Computed values

DFT-PBE predicts that GaInNAs in P3m1 has a lowest optical phonon at the zone centre (negative if imaginary) of 24.34 cm⁻¹.

CHGNet 0.3.0 (machine-learned potential) predicts that Ti<sub>2</sub>MgNiO<sub>6</sub> in R3 has a lowest optical phonon at the zone centre (negative if imaginary) of 168.2 cm⁻¹.

PET-OMat-S (machine-learned potential) predicts that Al<sub>4</sub>N<sub>3</sub>P in Amm2 has a lowest optical phonon at the zone centre (negative if imaginary) of 165.0 cm⁻¹.

CHGNet 0.3.0 (machine-learned potential) predicts that Pd<sub>2</sub>BaP<sub>2</sub> in P4/mmm (at p = 1 GPa) has a lowest optical phonon at the zone centre (negative if imaginary) of -89.76 cm⁻¹.